Simulation summary

## CdCl2-type NiCl2 (R-3m)
r2SCAN-L results
formation energy: -0.96 eV per atom
experimental value: formation enthalpy = -75.5 kcal/mol (298 K)

## alamosite (PbSiO₃)
r2SCAN, corrected for spin-orbit coupling results
formation energy: -2.31 eV per atom
experimental value: formation enthalpy = -273.83 kcal/mol (alamosite)

## antifluorite K₂S
PET-OMat (a learned potential that was trained on PBE), at its own relaxed structure and not DFT's results
formation energy: -1.06 eV per atom
experimental value: formation enthalpy = -1.32 eV/atom (298 K)

## WOCl₄ (No. 79)
rVV10 results
formation energy: -1.41 eV per atom
experimental value: formation enthalpy = -671 kJ/mol (298 K)